crystal & space group & functional & remark & energy relative to the fcc structure [meV/atom] \\
\hline
cubic Au (gold) & Im$\bar{3}$m & EAM (force field) & - & 20.55 \\
cubic Pt (platinum) & Im$\bar{3}$m & r2SCAN meta-GGA & doubtful: it includes the strain energy of another functional's geometry & 87.13 \\
bcc nickel & - & DFT (PBE) & doubtful: it includes the strain energy of another functional's geometry & 101.5 \\
body-centered cubic aluminum & - & r2SCAN meta-GGA & doubtful & 124.8 \\
bcc molybdenum & - & DFT-LDA & doubtful: it includes the strain energy of another functional's geometry & -419.1 \\
body-centered cubic lead & - & PET-OMat-S (machine-learned potential) & - & 16.40 \\